Calculated properties

1. HNEt2 adsorbed on hydroxylated monoclinic HfO2(-111), with 2.3 terminal OH and 2.3 bridging OH per nm², coverage 0.76 per nm², intact: r²SCAN+rVV10 deformation energy of the substrate 0.48 eV, adsorbate distortion energy 0.16 eV, interaction energy (E_int) of the distorted fragments, adsorbate and surface -2.17 eV, nonlocal correlation contribution to the adsorption energy (dispersion) -0.48 eV
2. adsorbed SnCl4 on TMS-capped α-cristobalite SiO2(101), 2.4 O-TMS/nm² and 2.4 OH/nm², coverage 0.61 per nm², intact: r²SCAN+rVV10 (remark: distant slab atoms move, so it may depend on the cell's size; one of several forms of this termination) deformation energy of the substrate 0.39 eV, adsorbate distortion energy 0.40 eV, interaction energy (E_int) of the distorted fragments, adsorbate and surface -1.40 eV, nonlocal correlation contribution to the adsorption energy (dispersion) -0.66 eV, adsorption ΔZPE 0.03 eV, maximum adsorbate vibrational wavenumber (harmonic approximation) 388 cm^-1
3. H/α-Al2O3(1-102) (bare surface), coverage 0.82 per nm²: r²SCAN+rVV10 deformation energy of the substrate 1.72 eV, interaction energy (E_int) of the distorted fragments, adsorbate and surface -2.51 eV, nonlocal correlation contribution to the adsorption energy (dispersion) -0.06 eV, adsorption ΔZPE 0.31 eV, maximum adsorbate vibrational wavenumber (harmonic approximation) 3187 cm^-1
4. HF on the 2×1 Si(100) surface, each dimer half NH2- and half H-terminated, with the NH2 ends all on one side of the row, coverage 0.85 per nm², intact: r²SCAN+rVV10 deformation energy of the substrate 0.06 eV, adsorbate distortion energy 0.14 eV, interaction energy (E_int) of the distorted fragments, adsorbate and surface -0.99 eV, nonlocal correlation contribution to the adsorption energy (dispersion) -0.06 eV, adsorption ΔZPE 0.07 eV, maximum adsorbate vibrational wavenumber (harmonic approximation) 2566 cm^-1